[r2SCAN+rVV10] ScF3(100) (6-fold coordinated site), reaction Sc* + 3 F* + HCl(g) → Sc vacancy + ScF2Cl(g) + HF(g) at a top Sc atom (originally bonded to 6 F), 1.62 nm² slab cell (remark: this method missed its lab check on which materials etch; includes a rearrangement of the surface; the vacancy's form may be peculiar to r2SCAN+rVV10): energy of the overall reaction per atom removed = 4.67 eV
[ωB97M-V//r2SCAN+rVV10] (01-12) InF3 surface, reaction In* + 3 F* + 2 pyridine(g) → In vacancy + InF3(py)2(g) (py = pyridine) at a top In atom (originally bonded to 6 F), 1.17 nm² slab cell (remark: not checked against measurements): energy of the overall reaction per atom removed = 2.10 eV
[HSE06-D3(BJ)//r2SCAN+rVV10] (100) crystal face of the δ form of ZnCl2, reaction Zn* + 2 Cl* + pyridine(g) → Zn vacancy + ZnCl2(py)(g) (py = pyridine) at a top Zn atom (originally bonded to 4 Cl), 1.82 nm² slab cell (remark: not checked against measurements): energy of the overall reaction per atom removed = 1.47 eV
[RPBE//r2SCAN+rVV10] clean (01-12) surface of Cr2O3, reaction Cr* + 3 Hhfac(g) → Cr vacancy holding 3 H + Cr(hfac)3(g) at a top Cr atom (originally bonded to 5 O), 1.32 nm² slab cell (remark: r2SCAN+rVV10 missed its lab check on which materials etch): energy of the overall reaction per atom removed = -1.55 eV
[r2SCAN+rVV10] fluorinated monoclinic HfO2(-111), with 18.3 F per nm², reaction Hf* + 4 F* + 3 Hhfac(g) → Hf vacancy + HfF(hfac)3(g) + 3 HF(g) at a top Hf atom (originally bonded to already come out onto the surface, 6.3 Å from its site, and has 6 F), in a rebuilt form of the surface, 1.31 nm² cell (remark: this method missed its lab check on which materials etch; the surface has many rebuilt forms, and lower ones may exist; the surface is metastable, as it has a lower form): energy of the overall reaction per atom removed = 2.25 eV
[RPBE//r2SCAN+rVV10] (100) LiF surface, reaction Li* + F* + 2 pyridine(g) → Li vacancy + LiF(py)2(g) (py = pyridine) at a top Li atom (originally bonded to 5 F), 1.18 nm² slab cell (remark: not checked against measurements): energy of the overall reaction per atom removed = 1.81 eV
[rev-vdW-DF2//r2SCAN+rVV10] bare wurtzite ZnO(10-10), reaction Zn* + 2 CH3SH(g) → Zn vacancy holding 2 H + Zn(SCH3)2(g) at a top Zn atom (originally bonded to 3 O), 1.34 nm² cell (remark: r2SCAN+rVV10 missed its lab check on which materials etch): energy of the overall reaction per atom removed = -0.41 eV
[RPBE//r2SCAN+rVV10] clean (0001) face of hexagonal-phase La2O3, reaction La* + 3 HCl(g) + PEt3(g) → La vacancy holding 3 H + LaCl3(PEt3)(g) at a top La atom (originally bonded to 6 O), 1.20 nm² slab cell (remark: not checked against measurements): energy of the overall reaction per atom removed = -2.54 eV
[r2SCAN+rVV10] a-Al2O3 with 7.2 F/nm², reaction Al* + 3 F* + 2 Ga(NMe2)3(g) → Al vacancy + AlF(NMe2)2(g) + 2 GaF(NMe2)2(g) at a top Al atom (originally bonded to 2 O and 2 F), 1.11 nm² slab cell (remark: this method missed its lab check on which materials etch; one patch of a glass that a learned potential made; the surface is metastable, as it has a lower form): energy of the overall reaction per atom removed = 3.86 eV
[ωB97M-V//r2SCAN+rVV10] LaF3(s) (P-3c1), etch reaction LaF3(s) + 3 CH3COOH(g) → La(CH3COO)3(g) + 3 HF(g) (remark: only r2SCAN+rVV10 has a lab check's verdict): energy of the overall reaction per atom removed = 4.34 eV
[ωB97M-V//r2SCAN+rVV10] non-crystalline AlOF, reaction Al* + 3 F* + 2 SiI4(g) → Al vacancy + AlFI2(g) + 2 SiFI3(g) at a top Al atom (originally bonded to 4 F and 2 O), restructured surface, 1.39 nm² supercell (remark: r2SCAN+rVV10 missed its lab check on which materials etch; one site of one small amorphous model): energy of the overall reaction per atom removed = 4.90 eV
[r2SCAN+rVV10] Co(0001) slab with an adatom, reaction Co* + 2 HCl(g) + 2 NH3(g) → CoCl2(NH3)2(g) + H2(g) at the added Co atom (originally bonded to 3 Co), 1.31 nm² slab cell (remark: not checked against measurements; another spin state is close in energy): energy of the overall reaction per atom removed = -2.29 eV
[HSE06-D3(BJ)//r2SCAN+rVV10] alpha-PdCl2(110), reaction Pd* + 2 Cl* + TMEDA(g) → Pd vacancy + PdCl2(TMEDA)(g) (TMEDA = tetramethylethylenediamine) at a top Pd atom (originally bonded to 4 Cl), 1.55 nm² slab cell (remark: not checked against measurements): energy of the overall reaction per atom removed = 2.31 eV
[HSE06-D3(BJ)//r2SCAN+rVV10] CoCl2(10-14) with one added CoCl2 unit, reaction Co* + 2 Cl* + 2 pyridine(g) → CoCl2(py)2(g) (py = pyridine) at the added Co atom (originally bonded to 4 Cl), 1.49 nm² slab cell (remark: not checked against measurements): energy of the overall reaction per atom removed = -1.19 eV
[rev-vdW-DF2//r2SCAN+rVV10] fluorinated anatase TiO2(101) at an F density of 10.3 per nm², reaction Ti* + 4 F* + 2 CH4(g) → Ti vacancy + TiF2(CH3)2(g) + 2 HF(g) at a top Ti atom (originally bonded to 4 O and 2 F), 1.16 nm² slab cell (remark: r2SCAN+rVV10 missed its lab check on which materials etch): energy of the overall reaction per atom removed = 7.19 eV
[ωB97M-V//r2SCAN+rVV10] (10-14) NiCl2 surface, reaction Ni* + 2 Cl* + NMe3(g) → Ni vacancy + NiCl2(NMe3)(g) at a top Ni atom (originally bonded to 5 Cl), 1.44 nm² slab cell (remark: not checked against measurements): energy of the overall reaction per atom removed = 2.01 eV
[ωB97M-V//r2SCAN+rVV10] chlorinated monoclinic HfO2(-111), with 9.2 Cl per nm², reaction Hf* + 4 Cl* + 3 HCOOH(g) → Hf vacancy + HfCl(HCOO)3(g) + 3 HCl(g) at a top Hf atom (originally bonded to 4 O and 3 Cl), 1.31 nm² cell (remark: r2SCAN+rVV10 missed its lab check on which materials etch; includes the strain of a crowded layer; may include a rearrangement of the surface): energy of the overall reaction per atom removed = 1.54 eV
[rev-vdW-DF2//r2SCAN+rVV10] ZnF2(s) (P42/mnm), etch reaction ZnF2(s) + NH3(g) → ZnF2(NH3)(g) (remark: only r2SCAN+rVV10 has a lab check's verdict): energy of the overall reaction per atom removed = 1.33 eV
[r2SCAN+rVV10] defective α-AlF3(01-12) surface with one AlF3 added as an ad-unit, reaction Al* + 3 F* + HNMe2(g) → AlF2(NMe2)(g) + HF(g) at the added Al atom (originally bonded to 5 F), 1.92 nm² slab cell (remark: this method missed its lab check on which materials etch): energy of the overall reaction per atom removed = 4.40 eV
[ωB97M-V//r2SCAN+rVV10] CuCl(s) (F-43m), etch reaction CuCl(s) + 2 CNCH3(g) → CuCl(CNCH3)2(g) (remark: only r2SCAN+rVV10 has a lab check's verdict): energy of the overall reaction per atom removed = -0.20 eV
[rev-vdW-DF2//r2SCAN+rVV10] amorphous HfF4, reaction Hf* + 4 F* + 3 SiBr4(g) → Hf vacancy + HfFBr3(g) + 3 SiFBr3(g) at a top Hf atom (originally bonded to 6 F), 1.39 nm² cell (remark: r2SCAN+rVV10 missed its lab check on which materials etch; one site of one small amorphous model): energy of the overall reaction per atom removed = 1.45 eV
[RPBE//r2SCAN+rVV10] (100) face of β-ZrF4, reaction Zr* + 4 F* + 2 NH3(g) → Zr vacancy + ZrF4(NH3)2(g) at a top Zr atom (originally bonded to 6 F), 1.54 nm² slab cell (remark: not checked against measurements): energy of the overall reaction per atom removed = -0.49 eV
[rev-vdW-DF2//r2SCAN+rVV10] MgF2(s) (P42/mnm), etch reaction MgF2(s) + pyridine(g) → MgF2(py)(g) (py = pyridine) (remark: only r2SCAN+rVV10 has a lab check's verdict): energy of the overall reaction per atom removed = 2.45 eV
[HSE06-D3(BJ)//r2SCAN+rVV10] ZrF4(s) (C2/c), etch reaction ZrF4(s) + 2 HNMe2(g) → ZrF2(NMe2)2(g) + 2 HF(g) (remark: only r2SCAN+rVV10 has a lab check's verdict): energy of the overall reaction per atom removed = 4.47 eV